Computed values

r2SCAN predicts that Mn2Pd4Pt3 (No. 12) has a modulus of rigidity of 65.2 GPa, a Young modulus of 175 GPa, a Poisson's ratio (μ) of 0.34, a calculated density of 13.8 g cm⁻³, a K of 188 GPa and an elastic anisotropy (universal index) of 1.1.
r2SCAN gives YCuW2O8 (No. 2) a modulus of rigidity of 49.4 GPa, a Young modulus of 127 GPa, a Poisson's ratio (μ) of 0.28, a calculated density of 6.97 g cm⁻³, a K of 85.1 GPa and an elastic anisotropy (universal index) of 1.4.
r2SCAN gives Sr3Pd2P3 (Cmcm) a modulus of rigidity of 39.7 GPa, a Young modulus of 99.6 GPa, a Poisson's ratio (μ) of 0.26, a calculated density of 5.19 g cm⁻³, a K of 67.9 GPa and an elastic anisotropy (universal index) of 0.11.
r2SCAN gives Ba2PtIn3 (Cm) a modulus of rigidity of 15.6 GPa, a Young modulus of 41.2 GPa, a Poisson's ratio (μ) of 0.32, a calculated density of 7.34 g cm⁻³, a K of 33.9 GPa and an elastic anisotropy (universal index) of 2.8.
r2SCAN predicts that Hf2NbAu (No. 123) has a modulus of rigidity of 36.5 GPa, a Young modulus of 101 GPa, a Poisson's ratio (μ) of 0.38, a calculated density of 13.8 g cm⁻³, a K of 143 GPa and an elastic anisotropy (universal index) of 3.9.
r2SCAN gives Sr3PtGa10O20 (No. 12) a modulus of rigidity of 51.1 GPa, a Young modulus of 132 GPa, a Poisson's ratio (μ) of 0.29, a calculated density of 5.55 g cm⁻³, a K of 104 GPa and an elastic anisotropy (universal index) of 0.43.
r²SCAN+rVV10 gives LiCaBi (No. 62) a modulus of rigidity of 27.3 GPa, a Young modulus of 65.0 GPa, a Poisson's ratio (μ) of 0.19, a calculated density of 5.53 g cm⁻³, a K of 34.1 GPa and an elastic anisotropy (universal index) of 0.52.
r²SCAN+rVV10 gives BaSe2S (No. 113) a modulus of rigidity of 21.7 GPa, a Young modulus of 54.4 GPa, a Poisson's ratio (μ) of 0.25, a calculated density of 4.96 g cm⁻³, a K of 36.7 GPa and an elastic anisotropy (universal index) of 0.80.